{"compound": "La438", "space_group": "I4/mmm", "system": "substitutional Ru impurity at the Ni site (site 1 of 2), sublattice concentration 1/6", "method": "hybrid DFT (HSE06)", "N(E) within ~0.4 eV of E_F [states/eV per atom]": 0.058, "spin polarisation of the electronic states near the Fermi level [%]": 29.76, "net spin magnetic moment per cell [μB]": 6, "maximum local spin moment [μB]": 1.263}
{"compound": "ZrTiPd", "space_group": "P4/mmm", "method": "DFT (r2SCAN)", "N(E) within ~0.4 eV of E_F [states/eV per atom]": 0.716}